Calculated properties

r²SCAN+rVV10//rev-vdW-DF2 predicts that the reaction Si2H6* → SiH3SiH2* + H* on Si-terminated NbSi2(10-12) precovered with 3.9 N(CH3)2 per nm² (1.53 nm² cell) (remark: not checked against measurements; the layer rearranges into a higher form than its reference, and a lower one may exist; an adsorbed state may be short-lived; the surface itself rearranges) has a reaction energy (each species adsorbed separately) of -1.23 eV.
ωB97M-V//r²SCAN+rVV10 gives the ligand transfer F* + ZrCl4 → Cl* + ZrFCl3, which hands Cl to a top Zn atom (originally bonded to 4 F and 1 O) on fluorinated wz-ZnO(10-10), 11.9 F nm⁻² (surface area of 1.34 nm² per cell) (remark: not checked against measurements; the surface is metastable, as it has a lower form) a reaction energy (from the separated reactants to the separated products) of -0.79 eV, a reaction energy (from the separated reactants to the adsorbed products, before desorption) of -2.56 eV and a desorption energy of the gaseous product of 1.76 eV.
rev-vdW-DF2 predicts that the elementary step CH3CH2CH2CH3* → CH3CH2CH2CH2* + H* on the Al/Cu-terminated θ-CuAl2(101) surface (remark: not checked against measurements) has a reaction energy (each species adsorbed separately) of 0.19 eV.
r²SCAN+rVV10//rev-vdW-DF2 predicts that the reaction TiCp2* + H* → Ti(Cp)* + CpH* on Si/Ti-terminated Ti5Si3(0001) (remark: this method puts whole depositions too far uphill; run without spin, with rev-vdW-DF2's change with spin added; the program warned about an electronic state) has a reaction energy (each species adsorbed separately) of 1.25 eV.
rev-vdW-DF2 on r²SCAN+rVV10 geometries gives the reaction Si-O + H2 → Si-H + H-O of one molecule with one Si-O bond in a-ZrSiO4 (for one representative 1.64 Å Si–O bond, attacked Si coordinated by 4 O, leaving O by 2 Si, Si–O–Si angle 120°) (remark: the same calculation in r2SCAN+rVV10 missed its lab check on reaction energies; a learned potential made the glass; other bonds change too; the search is unsure in glasses with a metal) a reaction energy (from the free gas and the empty glass, negative if favourable) of 1.82 eV.
optB88-vdW//rev-vdW-DF2 predicts that the reaction Al(CH3CH(CH2)CH3)2* + Ni(tmeda)Cl2* → Al(CH3CH(CH2)CH3)2Cl* + Ni(tmeda)Cl* on Al/Ni-terminated NiAl(110) (tmeda: tetramethylethylenediamine) (remark: this method puts whole depositions too far uphill) has a reaction energy (each species adsorbed separately) of -1.13 eV.
RPBE//rev-vdW-DF2 predicts that CHCCCHCHC* dissociation into CCHCHC* and CHC* on O-precovered Rh(211) (5.6 O/nm²) (in-plane cell area 1.07 nm²) (remark: not checked against measurements; the layer rearranges into a higher form than its reference, and a lower one may exist; the search may have missed a lower arrangement of the layer) has a reaction energy (each species adsorbed separately) of -0.54 eV.
r²SCAN+rVV10//rev-vdW-DF2 predicts that the reaction cyclo[CCHCHCHCH]* → cyclo[CCCHCHCH]* + H* on Sc/Si-terminated ScSi(010) (axes c < a < b) (remark: not checked against measurements) has a reaction energy (each species adsorbed separately) of 0.09 eV.
RPBE//rev-vdW-DF2 gives the dissociation of adsorbed SiBrCH3 into adsorbed SiCH3 and adsorbed Br on the Si-terminated (021) surface of ZrSi2 (c < a < b setting) (remark: not checked against measurements) a reaction energy (each species adsorbed separately) of -0.75 eV.
rev-vdW-DF2//r²SCAN+rVV10 gives the etch step ClF3(g) → ClF (near the surface, with no covalent bond to it) + 2 F (each on 1 Si) (ClF3 breaking its Cl-F bond) on uncovered 4H-SiC(11-20) (surface area of 1.07 nm² per cell) (remark: not checked against measurements; its electronic state is in doubt) a reaction energy (from the separated reactants to the product) of -6.84 eV.
rev-vdW-DF2 predicts that the reaction MoBr3* → MoBr2* + Br* on Si-terminated Mo5Si3(110) (remark: this method puts whole depositions too far uphill) has a reaction energy (each species adsorbed separately) of -0.35 eV.
optB88-vdW//rev-vdW-DF2 gives the reaction CH3CH2I* → CH3CHI* + H* on Mo(110) precovered with 5.3 Br per nm² (1.12 nm² cell) (remark: not checked against measurements; an adsorbed state may be short-lived) a reaction energy (each species adsorbed separately) of 2.12 eV.
RPBE//r²SCAN+rVV10 gives the reaction O-Ti(OiPr)3* + O → O-Ti(OiPr)2(OCMe2)* + OH (hydrogen abstraction by a radical; following O-H* + Ti(OiPr)4 → O-Ti(OiPr)3* + iPrOH; the grafted Ti is bonded to one O and one OH of the surface) on hydroxylated TiO2 (anatase) (001), 4.7 terminal OH/nm^2 (A = 1.28 nm² per surface cell) (remark: not checked against measurements; its electronic state is in doubt) a reaction energy (from the separated reactants to the separated products) of -1.51 eV.
optB88-vdW//rev-vdW-DF2 gives Rh(CH2CHCH2)(CH2CHCH)* ⟶ Rh(CH2CHCH2)* + CH2CHCH* on Al/Rh-terminated RhAl(110) with an I areal density of 3.0 atoms per nm² (in-plane cell area 1.01 nm²) (remark: this method puts whole depositions too far uphill) a reaction energy (each species adsorbed separately) of 0.19 eV.
rev-vdW-DF2 gives the reaction Hf(N(CH3)2)4(NH3)* → Hf(N(CH3)2)4* + NH3* on Hf/N-terminated HfN(100) (remark: this method puts whole depositions too far uphill) a reaction energy (each species adsorbed separately) of -0.79 eV.
r²SCAN+rVV10 gives the reaction SiH4(g) → SiH3* + H* (dissociative adsorption; SiH3 goes to the Ge atom and H to the B atom) at the two atoms of one dimer (bare Ge and bare B) on bare germanium (001) wafer surface, 2×1 reconstructed (A = 2.56 nm² per surface cell) (remark: not checked against measurements) a reaction energy (from the separated reactants to the product) of -1.73 eV.
RPBE//rev-vdW-DF2 predicts that the surface reaction H2(ads) → 2 H(ads) on H-precovered tetragonal WSi2(112) (Si termination, 9.6 H/nm²) (in-plane cell area 1.24 nm²) (remark: not checked against measurements; the layer rearranges into a higher form than its reference, and a lower one may exist) has a reaction energy (each species adsorbed separately) of 0.29 eV.
r²SCAN+rVV10//rev-vdW-DF2 predicts that the surface reaction CCH2CHCC(ads) + O(ads) → CCHCHCC(ads) + OH(ads) on Ir(100) (remark: not checked against measurements) has a reaction energy (each species adsorbed separately) of -0.27 eV.
HSE06-D3(BJ)//r²SCAN+rVV10 gives the etch step (*Ge)2(*SiH)Ge• + HF(g) → (*Ge)2(*SiH)GeF + H(g) (the dangling bond taking F from HF) on Si0.5Ge0.5(100)-2×1 with one H saturating the dangling bond of each dimer atom (simulation cell of 1.22 nm²) (remark: not checked against measurements; one random arrangement of the alloy) a reaction energy (from the separated reactants to the separated products) of 1.17 eV.
optB88-vdW//rev-vdW-DF2 predicts that the AlBr–Br bond-breaking step AlBr2* → AlBr* + Br* on Al-terminated D023-ZrAl3(110) (remark: this method puts whole depositions too far uphill) has a reaction energy (each species adsorbed separately) of 0.09 eV.
r²SCAN+rVV10 gives the reaction CH3* + H* → CH4(g) (recombinative desorption) at two bonded surface atoms (Ga-CH3 and N-H) on otherwise bare GaN (10-10) face strained +1.5% parallel to the surface (A = 1.35 nm² per surface cell) (remark: not checked against measurements) a reaction energy (to the separated products) of 1.63 eV, a reaction energy (to the adsorbed products, before desorption) of 1.37 eV and a desorption energy of the gaseous product of 0.26 eV.
rev-vdW-DF2 predicts that the reaction Ru(acac)2(CO)2* + O* → Ru(acac)(CO)2* + CH3C(O)2CHC(CH3)O* on Ru(10-11) (acac: acetylacetonate) (remark: this method puts whole depositions too far uphill) has a reaction energy (each species adsorbed separately) of -0.26 eV.
r²SCAN+rVV10//rev-vdW-DF2 gives Co(acac)3 + O → Co(acac)2 + CH3C(O)2CHC(CH3)O, all adsorbed on Co(0001) (acac: acetylacetonate) (remark: this method puts whole depositions too far uphill; its magnetic state may differ from rev-vdW-DF2's) a reaction energy (each species adsorbed separately) of 0.17 eV.
ωB97M-V//r²SCAN+rVV10 gives the reaction H* + H* → H2(g) (recombinative desorption) at two bonded surface atoms (In-H and As-H) on otherwise bare InAs(110) (A = 1.57 nm² per surface cell) (remark: not checked against measurements) a reaction energy (to the separated products) of 0.05 eV, a reaction energy (to the adsorbed products, before desorption) of -0.07 eV and a desorption energy of the gaseous product of 0.11 eV.
rev-vdW-DF2 on r²SCAN+rVV10 geometries gives the reaction La-O + HBr → La-Br + H-O of one molecule with one La-O bond in amorphous La2O3 (at one 2.41 Å bond picked as typical, with the attacked La bonded to 6 O, and the leaving O to 4 La at angles of 95°, 98° and 110° to the bond) (remark: the same calculation in r2SCAN+rVV10 missed its lab check on reaction energies; a learned potential made the glass; other bonds change too; the search is unsure in glasses with a metal; the molecule falls apart with no barrier; the attacked bond doesn't fully break) a reaction energy (from the free gas and the empty glass, negative if favourable) of -0.96 eV.
optB88-vdW//rev-vdW-DF2 predicts that HCN(ads) → CH(ads) + N(ads) on Al-terminated Ni2Al3(10-11) (remark: not checked against measurements) has a reaction energy (each species adsorbed separately) of -1.95 eV.
HSE06-D3(BJ)//r²SCAN+rVV10 with a ωB97M-V cluster correction gives the etch step (*O)2SiF2 + HF(g) → (*O)SiF3 + *OH (HF breaking the Si-O back bond, with a neighbouring group of the surface as the proton's relay; once the site has reacted with 1 HF) on a-SiO2 (1.4 free OH nm⁻²) (at the silicon atom that originally has 1.58 and 1.58 Å Si-F bonds and 1.59 and 1.60 Å Si-O bonds, losing the 1.60 Å bond, 1.45 nm² per cell) (remark: not checked against measurements; one patch of a glass that a learned potential made; one site of one small amorphous model; other bonds change too; the surface is metastable, as it has a lower form) a reaction energy (from the separated reactants to the product) of 0.01 eV.
r²SCAN on r²SCAN+rVV10 geometries predicts that the reaction Si-O + CH3OH → Si-OCH3 + H-O of one molecule with one Si-O bond in a-La2Si2O7 (attack at Si with 4 O nearest neighbors, breaking a typical 1.64 Å bond to O, which has 1 Si and 2 La neighbors and bond angles of 95° and 118° with that bond) (remark: the same calculation in r2SCAN+rVV10 missed its lab check on reaction energies; a learned potential made the glass; other bonds change too; the search is unsure in glasses with a metal; the molecule splits at another bond first) has a reaction energy (from the free gas and the empty glass, negative if favourable) of 2.25 eV.
rev-vdW-DF2 predicts that the reaction Mo(N(CH3)2)3(NH3)* → Mo(HN(CH3)2)(N(CH3)2)2(NH2)* on Mo/N-terminated β-Mo2N(001) (remark: this method puts whole depositions too far uphill) has a reaction energy (each species adsorbed separately) of -0.62 eV.
RPBE//rev-vdW-DF2 gives the surface reaction CH3NC(CH3)O(ads) + O(ads) → CH3C(O)NCH2(ads) + OH(ads) on Cu(111) (remark: not checked against measurements) a reaction energy (each species adsorbed separately) of 0.45 eV.
rev-vdW-DF2 on r²SCAN+rVV10 geometries gives the reaction Al-O + H2S → Al-SH + H-O of one molecule with one Al-O bond in a-LaAlO3 (attack at Al with 4 O nearest neighbors, breaking a typical 1.72 Å bond to O, which has 1 Al and 2 La neighbors and bond angles of 127° and 127° with that bond) (remark: the same calculation in r2SCAN+rVV10 missed its lab check on reaction energies; a learned potential made the glass; other bonds change too; the search is unsure in glasses with a metal; the molecule falls apart with no barrier; the attacked bond doesn't fully break; includes a lasting rearrangement of the glass) a reaction energy (from the free gas and the empty glass, negative if favourable) of 1.40 eV.
r²SCAN+rVV10//rev-vdW-DF2 gives the elementary step SiI2N(C(CH3)(NCH3))(CH3)* → SiI2* + Me-amd* on CoSi2(110) with mixed Co/Si termination (Me-amd: N,N'-dimethylacetamidinate) (remark: not checked against measurements; an adsorbate has partly split) a reaction energy (each species adsorbed separately) of -0.20 eV.